Computed values

Formula & Space group & Case & Theory & Remark & Result & measured \\
\hline
SrPd3P & Pm & - & r2SCAN & - & lattice constant a 4.402 Å; lattice constant b 4.401 Å; lattice constant c 4.878 Å & - \\
Cd2P2O7 & P-1 & neutral O vacancy (site 1 of 7), 44-atom cell, from the pure elements & PBEsol & - & formation energy 3.95 eV & - \\
YTi2Al4 & I4/mmm & neutral Ti vacancy, 28-atom cell & MGGAC & - & density of states within about 0.4 eV of the Fermi level 0.764 states/eV per atom & - \\
monoclinic La3Ag4Sn2Ge2 & C2/m & - & HSE06 & - & theoretical band gap 0.00 eV & - \\
Pt4NiCu5 & - & (100)-cut slab, about 13 Å thick (on the ordered crystal's own axes), with Ru for the outermost Cu & r2SCAN & doubtful & work function 4.64 eV & - \\
CaGa2As2 & P63/mmc & Bi substituting for As, 6.25% Bi & PBEsol & - & theoretical gap between filled and empty levels 0.000 eV & - \\
tetragonal UFe2Si2 (100) & I4/mmm & 3.9 Å film & PBEsol & - & work function 4.43 eV & - \\
HfZrS2Te2 & - & neutral hafnium vacancy in a sheet, 36-atom cell & HSE06 & - & theoretical widest gap near the Fermi level 0.734 eV & - \\
Y3Pt2Si3 & Cmcm & - & r2SCAN+SOC & - & density of states within about 0.4 eV of the Fermi level 0.336 states/eV per atom & - \\
tetragonal CoPt2Pd (110) & P4/mmm & 5.7 Å film & HSE06 & doubtful: the run may have ended in a false, metastable or unconverged electronic or spin state & density of states within about 0.2 eV of the Fermi level 0.293 states/eV per atom; spin polarisation near the Fermi level -2.46 %; largest spin moment on one atom 2.524 μB & - \\
chalcopyrite BeSiN2 & - & - & HSE06 & - & lattice constant a 4.040 Å; lattice constant c 8.102 Å; density 3.271 g/cm³; mean distance to the nearest neighbour 1.745 Å; mean distance from Si to its 4 nearest neighbours 1.738 Å & BeSiN2 (wurtzite, P63mc): density = 3.24 g/cm³ (calculated from lattice parameters, X-ray) \\
rhombohedral MnGeTe3 & R-3 & freestanding sheet, 2 layers & HSE12 & - & largest spin moment on one atom 4.519 μB & - \\
monoclinic V2Se3 & P2_1/m & - & rMS-RPBEl & - & density of states within about 0.4 eV of the Fermi level 0.659 states/eV per atom & - \\
MgTaRuCo & F-43m & neutral Ta vacancy, 32-atom cell & PBEsol+DMFT & - & largest lasting moment of a d shell in the paramagnet 0.198 μB; largest instantaneous moment of a d shell 1.421 μB & - \\
orthorhombic Au8Ag3In2 (110) & Cmmm & 14.0 Å film & r2SCAN & - & work function 4.59 eV & - \\
orthorhombic TiSiO4 & Cmmm & - & PBEsol & - & volume 9.1 Å³ per atom & - \\
tetragonal CoPtCu (100) & I4mm & 5.3 Å film & HSE06 & - & work function 4.75 eV & - \\
rock-salt CaO & Fm-3m & Ir substituting for Ca, 1 in 16 & r2SCAN & - & lattice constant a 4.768 Å; mean distance from the doped site to its 6 nearest neighbours 2.355 Å; change in volume per atom -1.670 % & - \\
alpha-Sn & - & substitutional calcium, 1 in 32 & r2SCAN & - & density of states within about 0.4 eV of the Fermi level 0.236 states/eV per atom & - \\
tetragonal SrMgRh2Ge2 & P4mm & tin incorporated on the germanium sublattice (site 1 of 2), 1 in 8 & HSE06 & - & density of states within about 0.4 eV of the Fermi level 0.307 states/eV per atom & - \\
monoclinic Hf3Zr2N4 & C2/m & - & vdW-DF-C09 & doubtful: it includes the strain energy of another functional's geometry & formation energy -2.01 eV per atom & - \\
rhombohedral LaY2Ni9 & R-3m & - & r2SCAN & - & density of states within about 0.4 eV of the Fermi level 0.952 states/eV per atom & - \\
Ti3Pt4Si4 & C2/m & neutral Pt vacancy, 33-atom cell, from the pure elements & r2SCAN & - & formation energy 2.11 eV & - \\
tetragonal Ba2ZrTiO6 & P4mm & tantalum incorporated on the zirconium sublattice, 1 in 4 & r2SCAN+D3(BJ) & doubtful & net spin moment of the cell 0.333 μB; largest spin moment on one atom 0.049 μB & - \\